Simulation summary

At the rev-vdW-DF2 level, H/Al3Ta(110) (adatom, Al-terminated surface, preadsorbed O at 8.6 nm⁻²) (periodic surface cell of 1.4 square nanometres) (remark: the layer rearranges into a lower form than its reference; an adsorbed state may be short-lived; the layer has a lower arrangement that the search missed; the search may have missed a lower arrangement of the layer) shows a Δφ on adsorption of -0.16 eV and a largest harmonic frequency of the adsorbed species of 1511 cm-1.
According to r2SCAN+rVV10 with HSE06 band edges, Au_i in hexagonal MoTe2 (remark: a lower state may be missing; a charge may not be stable; such peaks were too low in GaN) has an emission maximum assuming radiative hole capture by a center of charge 0 of 0.77 eV.
At the GGA-PBEsol level, the band of the bend of OH bonded to two Hf (the 2nd highest in wavenumber of 5 such; one mode per cell) at the reacting site after the step O-H* + TiCl4 → O-TiCl3* + HCl on hydroxylated monoclinic HfO2(-111), with 2.3 terminal OH and 2.3 bridging OH per nm² (1.3 nm² cell) (remark: not checked against measurements; the product may have lower forms; rough, from few k-points) shows an infrared intensity per cell, sum of the two in-plane polarizations of 110 km/mol.
At the RPBE on rescaled r2SCAN geometries level, one C atom captured by the Nb monovacancy in hexagonal NbSi2 [P6222] (C uptake from CH4 with H2 evolution, at a site bordered by 4 Si, counting the cost of creating the vacancy by moving one Nb to its elemental phase) (remark: not checked against measurements) shows a solution energy E_sol excluding zero-point energy of 6.89 eV and a heat of solution with the ZPE correction calculated in r2SCAN of 6.34 eV.
At the DD-r2SCAN level, Ir on Ge's site in rutile GeO2 [P42/mnm] (net spin 2 μB at charge +1 and 1 μB at charge 0) (remark: such values missed their lab check) shows an emission FWHM at 0 K for electron capture in charge state +1 of 0.58 eV and a PL FWHM (0 K, hole capture, initial charge 0) of 0.57 eV.
At the r²SCAN level, a Ga atom (bonded to 6 O; 3.66 Å from the defect) at an O vacancy holding two H (charge 0; as two H on metals; the missing O was bonded to 2 In and 2 Ga; nearest metals Ga at 2.0 Å, Ga at 2.0 Å, In at 2.6 Å, In at 2.6 Å and Ga at 3.5 Å) in amorphous ternary oxide containing indium and gallium in a mole ratio of 2 to 1 (remark: such values missed their lab check; a learned potential made the glass; the sign means little, as η is near 1) shows a ⁷¹Ga C_Q of 12.4 MHz and a quadrupolar asymmetry parameter ηQ of 0.98.
According to RPBE on r2SCAN geometries, Nb migration by the vacancy mechanism in Os [P63/mmc] (on Os's site, paired with a vacancy of Os) (remark: not checked against measurements) has an Em in the (001) plane of 2.96 eV, an upper limit on the migration energy for diffusion in all three dimensions of 3.09 eV, a highest saddle-point energy for solute jumps, relative to the most stable solute–vacancy pair of 1.91 eV and a vacancy–solute binding energy, positive for attraction of 0.16 eV.
At the RPBE//rev-vdW-DF2 level, AlCl2 adsorbed on Al-terminated Ni2Al3(10-11) (remark: the same calculation in rev-vdW-DF2 missed its lab check) shows an E_form (ref. Al(s), HCl(g), H2(g)) of -2.93 eV.
According to r2SCAN+rVV10//rev-vdW-DF2, the reaction Mo((CH3)3CN)2(N(CH3)2)2(g) + CH3CH(CH3)OH(g) → Mo(s) + 2 CH3C(CH3)NH(g) + CH3C(CH3)O(g) + 2 CH3NCH2(g) + 2 CH4(g) (remark: this method missed its lab check, putting depositions too far uphill) has a reaction energy (electronic) of 2.88 eV, a free energy change of the reaction at 200 °C, 1 bar of each gas of -1.41 eV, a free energy change of the reaction at 300 °C, 1 bar of each gas of -2.21 eV and a free energy change of the reaction at 400 °C, 1 bar of each gas of -3.00 eV.
According to RPBE at r2SCAN's lattice, the (N_C–N_C) defect complex in diamond (C) (defect charge 0, local symmetry D3d) has a N–C separation averaged over 3 neighbouring C atoms around the defect's other N atom of 1.447 Å and an average N–C bond length over 3 bonds to one of the two N atoms in the defect of 1.446 Å.
At the HSE06 level, Ru on In's site in zinc-blende InP [F-43m] (net spin 1 μB at charge 0 and 2 μB at charge -1) (remark: such barriers missed their lab check, and real ones can be far lower) shows a classical electron capture barrier at charge 0 from the configuration coordinate diagram of 0.02 eV, a Marcus barrier for conduction-band electron capture by the 0 charge state of 0.02 eV and a hole capture barrier from Marcus theory (initial charge state -1) of 1.51 eV.
According to ωB97X-D3(BJ), the gas-phase ligand exchange PtH2(MeCp)(CH3) + SiH4 → PtH3(MeCp) + SiH3CH3 has a Δ‡S at 298 K and 1 bar (singlet PES, referenced to separated reactants) of -150.5 J/(mol K) and a ZPE correction to the singlet barrier height measured from the isolated reactants of 3.1 kJ/mol.
According to r2SCAN+rVV10, one N atom on free-standing monolayer 1H-MoS2 with two S vacancies, one in each face and as close as they can be (where it lands) has a separation from the middle plane of the host sheet of 0.59 Å, a N Bader charge of -1.28 e, a magnetic moment in the PAW sphere of N of 0.04 μB, a nearest-neighbor distance from guest N to sheet Mo of 1.94 Å, a maximum displacement of the membrane atoms of 0.24 Å and a total magnetic moment of 1 μB.
According to r2SCAN+rVV10, the reaction SiH2Br2(g) → SiH2Br* + Br* (dissociative adsorption; SiH2Br goes to the Si rest atom and Br to the Si adatom) at an adatom and the nearest rest atom (bare Si and bare Si) on clean silicon (111) surface with a 2×2 array of adatoms (1.54 nm² simulation cell) (remark: this method missed its lab check on barriers; a lower path may exist) has a ΔE‡ (from the adsorbed state) of 0.35 eV, an ETS relative to separated reactants of -0.13 eV, a reverse activation barrier Ea(rev) of 2.13 eV and an overall activation energy, largest rise from any state to a later one of 0.35 eV.
At the optB88-vdW//rev-vdW-DF2 level, the reaction SiH2Cl2* → SiH2Cl* + Cl* on Si-terminated IrSi(011) (axes b < a < c) precovered with 5.1 F per nm² (1.57 nm² cell) (remark: the same calculation in rev-vdW-DF2 missed its lab check on clean surfaces' barriers; any barrier to entering the layer is left out; only an estimate, as no saddle converged) shows a saddle-point energy with respect to the gaseous reactant of 0.10 eV.
At the harmonic transition-state theory on optB88-vdW//rev-vdW-DF2 level, the elementary step MoO2Cl2* → MoOCl2* + O* on the Si termination of Mo3Si(110) at 14.8 nm⁻² H precoverage (periodic surface cell of 1.35 square nanometres) (remark: the same calculation in rev-vdW-DF2 missed its lab check on clean surfaces' barriers; the layer rearranges into a higher form than its reference, and a lower one may exist; a lower path, on which other bonds change too, may exist; may be too fast, as any rise to the separated fragments isn't counted) shows a log10 of the reactive sticking coefficient at 300 °C, neglecting site blocking by the layer of 0.0.
According to r²SCAN, substitutional Ti on the Ge site at a perfect screw dislocation in cubic Ge [Fd-3m] (Burgers vector 1/2⟨110⟩, line along ⟨110⟩, core structure: glide set, reconstructed with a double period, one defect per 16.1 Å of line) (remark: this method missed its lab check in Si; the clean core has a lower form, which was corrected for; the clean dislocation would itself be charged) has a binding energy of the defect to the dislocation, positive for attraction, Fermi level 48% of the way from VBM to CBM, charge state -1 at the core vs 0 in the bulk of 1.14 eV.
According to r²SCAN, an O atom (bonded to 4 In and 1 Zn; 3.94 Å from the defect) at interstitial H (charge -1; as a hydroxyl; nearest metals In at 2.4 Å, In at 2.7 Å, In at 2.8 Å, Ga at 2.9 Å and In at 3.4 Å) in amorphous In-Ga-Zn oxide (In:Ga:Zn = 10:1:1) (remark: not checked against measurements; a learned potential made the glass; the structure isn't a minimum in HSE06; it may ionize in a larger cell; metals trap two of the electrons, and in HSE06 such forms are almost never as stable as charge +1; includes a lasting rearrangement of the glass; without the cell's charged background, about 0.2 eV higher per unit of positive charge; with the core hole its sign may differ) has an O 1s BE shift (initial state only) vs. mean O BE of the defect-free film of 0.40 eV and an initial-state ΔBE(O 1s) vs. the same atom without the defect of 0.22 eV.
At the r2SCAN+rVV10 level, a C atom (in CH3; bonded to 3 H, and to 3 Ru of the surface; one of 3 alike) of the adsorbed product of the step AlMe2* → AlMe* + Me* (earlier: AlMe3 monomer dissociates at its bond to Me) on adsorbate-free Ru(0001) (adsorption density 0.99 nm⁻²) (remark: one Me had left the Al atom beforehand, which the equation doesn't show; the product may have lower forms) shows a min. C-H bond distance of 1.11 Å, a C-H bond length (max) of 1.12 Å, a shortest C–Ru_surf bond distance of 2.29 Å, a largest C(adsorbate)–Ru(surface) bond distance of 2.30 Å and a height above the topmost non-hydrogen atom of the adsorbate-free surface of 1.7 Å.
According to rev-vdW-DF2, adsorbed CHNH → adsorbed CNH + adsorbed H on θ-CuAl2(101) with Al/Cu termination has a C-H bond length in the transition state (breaking bond) of 1.59 Å, a ν_imag of the transition state (magnitude, slab frozen) of 1025 cm-1, a q_ads(TS), net Bader charge of -1.52 e and a ZPE difference between transition state and initial state of -0.18 eV.
At the rev-vdW-DF2 on r2SCAN+rVV10 geometries level, one Sn atom on free-standing single-layer 1H-MoS2 with a lone substitutional Re on one Mo position (remark: not checked against measurements; a trap on the path costs more to leave) shows a penetration barrier through the sheet from the landing site of 5.23 eV.
At the TASK on r2SCAN+rVV10 geometries level, heavily Cd-doped γ-InSe (R3m), [Cd] = 1.1×10²¹ cm⁻³ (6.25% of In sites) (bulk vdW solid, neutral dopant array, site coordinated by 3 Se plus 1 In in the lower half of the layer (z), undoped-host lattice parameters from r2SCAN+rVV10, site point group 3m, SOC off) (remark: the same calculation in HSE06 missed its lab check; another form is close in energy, and other methods may prefer it) shows a calculated doping-induced band gap change between the host-like band edges of -0.092 eV.
At the HSE06 level, the (Ca_Y–F_O) defect complex in cubic O3Y2 (lowest-energy configuration for each charge state) (remark: not checked against measurements) shows a V_rel (q = +1, EF = VBM) of 4.3 Å³ and a relaxation volume at charge +1, Fermi level at the bottom of the conduction band of 8.9 Å³.
According to r²SCAN, Mg on Ga's site near the interface of amorphous Al2O3 on β-Ga2O3(-201) (2.2 Å into β-Ga2O3 from interface 1) (remark: one site in one model; shallow levels aren't counted) has a stable charge across the gap of β-Ga2O3 of -1 e.